According to rev-vdW-DF2, the band of the Si-O stretch of OH bonded to Si (mixed with the motion of the slab's own bonds; 3 modes per cell) at the reacting site after the step O-H* + HfBr4 → O-HfBr3* + HBr on α-cristobalite SiO2(101) surface with 4.9 single silanol groups per nm² (lateral cell size 1.6 nm²) (remark: the product may have lower forms) has a mean length of the stretching bonds of 1.635 Å.
According to PBEsol on HSE06 geometries, Ni on Si's site in 3C-SiC [F-43m] (3C polytype, charge 0, spin 1, about Cs symmetry, nucleus: Si with 4 C at 1.88 to 1.90 Å, 3.1 Å from the atom with the most spin, mean of 2 alike) has a net spin on the atom (in its Voronoi cell) of 0.013 electrons.
At the r2SCAN+rVV10 on rev-vdW-DF2 geometries level, an ordered monolayer of the thiol C7H8S (R-SH → RS* + H*, R = benzyl, H* on a surface anion) on clean GaN(10-10) surface (4.06 × 10¹⁴ molecules/cm², 2 per cell) (remark: not checked against measurements) shows a reaction energy per molecule (from the uncoated surface and the gas, negative if favourable) of -3.30 eV.
At the HSE06 ΔSCF on r2SCAN+rVV10 geometries level, a Hf atom (bonded to 3 N and 2 C, and to 2 O of the surface) of intact adsorbed HfCp(NMe2)3 on hydroxylated monoclinic HfO2(001), with 7.6 bridging OH per nm² (coverage 0.95 per nm²) (remark: its lab check passed, but had no case like this; partly dissociated, with a bond stretched by over 18%; at best metastable, as a reacted form is lower; less sure for a transition metal in a compound) shows a core-level Hf 4f7/2 binding-energy shift (relative to the substrate's own line) of -0.67 eV.
At the B3LYP-D4/C-PCM level, the first transition state in the aqueous cleavage of the Si-C bond of Si(OH)3-CH2Si(OH)3 (a cluster model of SiC or SiCO) by HF2⁻ (3 further explicit waters, etchant at 1 mol/L, associative path; at this point: Si-F forms) shows a Si-C distance (bond to the leaving group) of 1.860 Å, a magnitude of the imaginary frequency of 166 cm-1, a Si-F distance (forming bond) of 2.272 Å and an angle between the forming bond and the bond to the leaving group of 86 degrees.
At the RPBE//r2SCAN+rVV10 level, the reaction F* + SiF3* → SiF4 (ligand's removal by a reducing agent's fragment; following SiF4 → SiF3* + F*; the grafted Si is bonded to three W of the surface) on bare W(110) facet (1.13 nm² slab cell) (remark: not checked against measurements) shows a reaction energy (to the separated products) of 0.13 eV, a reaction energy (to the adsorbed products, before desorption) of 0.41 eV and a desorption energy of the gaseous product of -0.27 eV.
According to r2SCAN+rVV10//rev-vdW-DF2, OH* on C6H6-precovered Mo(321), 1.2 C6H6 nm⁻² (simulation cell of 1.67 nm² in the surface plane) (remark: the same calculation in rev-vdW-DF2 missed its lab check on clean surfaces) has a formation energy (against H2O(g) and H2(g)) of -1.90 eV.
According to HISS, a C dangling bond (backed by three Si) near the interface of SiO2 on the polar faces of 4H-SiC (0.8 Å into the 4H-SiC from interface 2, the C face, (000-1), of 4H-SiC against SiO2, total charge 0, reaction: C-H + HCl → C-Cl + H2) (remark: one path at one site in one model; not checked against measurements) has an energy of the transition state relative to the neutral passivated site alone and HCl in the gas of 6.97 eV and a reaction energy from separated reactants to separated products of 2.19 eV.
According to CCSD(T) with measured sublimation enthalpies and rev-vdW-DF2's formation energy of the solid, the reaction Ti(C6H6)2(g) + 3/2 SiH3Cl(g) → TiSi(s) + 2 C6H6(g) + 1/2 SiHCl3(g) + 2 H2(g) has a reaction enthalpy at 298 K of -1.71 eV.
According to DD-PBE0 on r2SCAN geometries, interstitial Nb in a-SiN:H with 20 at.% H (average of the lowest-energy sites of the cells) (remark: not checked against measurements; the glass is a bond-switching model) has a transition level above valence band (+2/+1) of 2.13 eV and a transition level above valence band (+1/0) of 3.11 eV.
According to RPBE//rev-vdW-DF2, the reaction SiH3N(CH3)2* → SiH2N(CH3)2* + H* on Si-terminated Mo3Si(110) precovered with 8.9 Cl per nm² (1.35 nm² cell) (remark: the layer rearranges into a higher form than its reference, and a lower one may exist) has an energy of the transition state relative to the gas-phase reactant of 2.98 eV.
According to HSE, V_O near the SiO2/Si0.5Ge0.5(001) interface, Si0.5Ge0.5 strained to Si (2.0 Å into the amorphous SiO2 from interface 1, total charge +1, reaction: among the atoms of Si-H-Si, a step that breaks Si-H and forms Si-Si and O-H) (remark: one path at one site in one model; the products have a lower arrangement; not checked against measurements) has a reaction energy (final less initial state) of 0.96 eV.